DFT results

According to MGGAC, Ge substituting for Si (next to 3 Co and 1 Ni) in Hf2CoNiSi2 (space group R3m) (1 in 8) has a density of states within about 0.4 eV of the Fermi level of 0.558 states/eV per atom, a spin polarisation near the Fermi level of -52.10 %, a net spin moment of the cell of 3.848 μB and a largest spin moment on one atom of 1.124 μB.